DFT results

Task: estimate the r²SCAN result for an O atom (bonded to 1 In and 2 Ga; 2.84 Å from the defect) at an O vacancy holding two H (charge +2; as one H on metal and a hydroxyl; the missing O was bonded to 2 In, 1 Ga and 1 Zn; nearest metals Ga at 1.8 Å, In at 2.2 Å, Zn at 2.5 Å, In at 2.5 Å and In at 3.6 Å) in amorphous oxide with a metal composition of In:Ga:Zn = 2:3:1 (remark: not checked against measurements; a learned potential made the glass; without the cell's charged background, about 0.2 eV higher per unit of positive charge; with the core hole its sign may differ).
Answer: O 1s BE shift (initial state only) vs. mean O BE of the defect-free film 0.38 eV and initial-state oxygen 1s core-electron binding energy minus that of the same atom without the defect 0.19 eV

Q: What does r²SCAN give for an O atom (bonded to 2 In, 1 Ga and 1 Zn; 2.73 Å from the defect) at an O vacancy holding two H (charge 0; as two H on metals; the missing O was bonded to 2 In and 1 Ga; nearest metals Ga at 1.9 Å, In at 2.0 Å, In at 2.5 Å, Zn at 3.1 Å and Ga at 3.4 Å) in a-InGaZnO4 (cooling rate 3 K/ps) (remark: not checked against measurements; a learned potential made the glass; with the core hole its sign may differ)?
A: The O 1s BE shift (initial state only) vs. mean O BE of the defect-free film is 0.06 eV and the initial-state oxygen 1s core-electron binding energy minus that of the same atom without the defect is -0.01 eV.

Q: What does r²SCAN give for an O atom (bonded to 2 Ga and 1 Zn; to 2 Ga and 2 Zn without the defect; 3.72 Å from the defect) at interstitial H (charge +1; as a hydroxyl; nearest metals Ga at 2.3 Å, Ga at 2.4 Å, Zn at 2.4 Å, Ga at 2.7 Å and Ga at 2.8 Å) in amorphous oxide of Ga and Zn in the atomic ratio 5:1 (remark: not checked against measurements; a learned potential made the glass; without the cell's charged background, about 0.2 eV higher per unit of positive charge; with the core hole its sign may differ)?
A: The O 1s BE shift (initial state only) vs. mean O BE of the defect-free film is -0.02 eV and the initial-state oxygen 1s core-electron binding energy minus that of the same atom without the defect is -0.50 eV.

Q: What does r²SCAN give for an O atom (neighbours Ga at 1.91 Å (which has 4 O), Ga at 1.91 Å (4 O), Zn at 2.08 Å (4 O), In at 2.31 Å (5 O)) in amorphous oxide with a metal composition of In:Ga:Zn = 1:1:4 (defect-free, melt-quenched sample 2) (remark: not checked against measurements; a learned potential made the glass)?
A: The O 1s BE shift (initial state only) vs. mean O BE of the defect-free film is 0.76 eV.